DFT results

We ran r2SCAN+U on CrO(OH) (chromium oxide hydroxide) [Pmn21] (remark: without LO-TO splitting) and found that its highest Γ-point phonon frequency is 2439 cm^-1.

When CsAsOF4 [P21/c] is calculated with r²SCAN, the highest polar LO phonon frequency is 733 cm^-1.

When holes in Cd3ZnTe4 [I-42m] is calculated with HSE06 with spin–orbit coupling, the Seebeck coefficient S at T = 600 K and doping concentration 1e+18 cm⁻³ is 558 μV K⁻¹, the Seebeck coefficient S at T = 600 K and doping concentration 1e+19 cm⁻³ is 361 μV K⁻¹, the Seebeck coefficient S at T = 600 K and doping concentration 1e+20 cm⁻³ is 177 μV K⁻¹ and the Seebeck coefficient S at T = 600 K and doping concentration 1e+21 cm⁻³ is 59 μV K⁻¹.

We ran r²SCAN on Mg6In2N [Fm-3m] and found that its one-dimensional rms displacement of Mg atoms at 0 K is 0.061 Å, its one-dimensional rms displacement of In atoms at 0 K is 0.042 Å and its one-dimensional rms displacement of N atoms at 0 K is 0.060 Å.

When mobile electrons in GaAlSb2 [R3m] is calculated with r2SCAN with spin–orbit coupling (remark: The undoped crystal's own electrons and holes change the coefficient by 10 μV/K or more up to 10¹⁸ per cm³ at 900 K, and the second set's often at heavier doping and lower temperature too. Those values hang on the gap, and on giving electrons and holes the same relaxation time. r2SCAN usually makes a gap too narrow. HSE06 gives these bands a gap of 0.81 eV), the Seebeck coefficient S at T = 300 K and doping concentration 1e+18 cm⁻³ is -167 μV K⁻¹, the Seebeck coefficient S at T = 300 K and doping concentration 1e+19 cm⁻³ is -79 μV K⁻¹ and the Seebeck coefficient S at T = 300 K and doping concentration 1e+20 cm⁻³ is -70 μV K⁻¹.

When CsLiBr2 [P4/nmm] is calculated with r2SCAN+rVV10 (remark: without LO-TO splitting), the highest Γ-point phonon frequency is 359 cm^-1.

When NiN2Se2 [C2/m] is calculated with r2SCAN with spin–orbit coupling (remark: The undoped crystal's own electrons and holes change the coefficient by 10 μV/K or more up to 10²⁰ per cm³ at 300 K, up to 10²⁰ at 600 K and up to 10²⁰ at 900 K, and the second set's often at heavier doping and lower temperature too. Those values, of which some even have their sign reversed, hang on the gap, and on giving electrons and holes the same relaxation time. r2SCAN usually makes a gap too narrow. HSE06 gives these bands a gap of 0.30 eV), the thermopower S (undoped, best-conducting direction, 300 K) is -36 μV K⁻¹, the thermopower S (undoped, best-conducting direction, 600 K) is -68 μV K⁻¹, the thermopower S (undoped, best-conducting direction, 900 K) is -78 μV K⁻¹, the intrinsic Seebeck coefficient along the second most conductive axis at 300 K is -56 μV K⁻¹, the intrinsic Seebeck coefficient along the second most conductive axis at 600 K is -80 μV K⁻¹ and the intrinsic Seebeck coefficient along the second most conductive axis at 900 K is -85 μV K⁻¹.

We ran r2SCAN with spin–orbit coupling on electrons in Ba2CaSi4B2O14 [I-42m] and found that its Seebeck coefficient S at T = 900 K and doping concentration 1e+18 cm⁻³ is -560 μV K⁻¹, its Seebeck coefficient S at T = 900 K and doping concentration 1e+19 cm⁻³ is -363 μV K⁻¹ and its Seebeck coefficient S at T = 900 K and doping concentration 1e+20 cm⁻³ is -176 μV K⁻¹.

When holes in Cu2ZrTe2Se [C2/m] is calculated with HSE06 with spin–orbit coupling, the Seebeck coefficient S at T = 300 K and doping concentration 1e+18 cm⁻³ is 390 μV K⁻¹, the Seebeck coefficient S at T = 300 K and doping concentration 1e+19 cm⁻³ is 201 μV K⁻¹, the Seebeck coefficient S at T = 300 K and doping concentration 1e+20 cm⁻³ is 70 μV K⁻¹ and the Seebeck coefficient S at T = 300 K and doping concentration 1e+21 cm⁻³ is 27 μV K⁻¹.

When InGeTe3 [R-3] is calculated with r2SCAN with spin–orbit coupling (remark: The undoped crystal's own electrons and holes change the coefficient by 10 μV/K or more up to 10¹⁹ per cm³ at 900 K, and the second set's often at heavier doping and lower temperature too. Those values hang on the gap, and on giving electrons and holes the same relaxation time. r2SCAN usually makes a gap too narrow. HSE06 gives these bands a gap of 0.95 eV), the S (undoped, 600 K) is -124 μV K⁻¹ and the S (undoped, 900 K) is -144 μV K⁻¹.

We ran r2SCAN+U+rVV10 on Rb3Mn2Br2Cl5 [I4/mmm] and found that its one-dimensional rms displacement of Rb atoms at 0 K is 0.056 Å, its one-dimensional rms displacement of Mn atoms at 0 K is 0.050 Å, its one-dimensional rms displacement of Br atoms at 0 K is 0.056 Å and its one-dimensional rms displacement of Cl atoms at 0 K is 0.064 Å.

We ran r2SCAN with spin–orbit coupling on Sr3TeSe2 [P-3m1] and found that its intrinsic electrical conductivity divided by the relaxation time at 900 K is 4.1e-05 ×10¹⁸ per Ω m s.